First-principles data

Formula & Space group & Case & Functional & DOS within ~0.2 eV of E_F [states/eV per atom] & Direction-averaged Drude plasma frequency [eV] & Drude plasma frequency for light polarized in the basal plane [eV] & Unscreened plasma frequency along c [eV] & ρ_0λ averaged over transport directions [10⁻¹⁶ Ω m²] & Basal-plane ρλ [10⁻¹⁶ Ω m²] \\
\hline
Ru5Al intermetallic & P-62m, #189 & on the lattice of Cu5Al & r2SCAN meta-GGA & 1.031 & 5.073 & 5.163 & 4.889 & 7.549 & 7.503 \\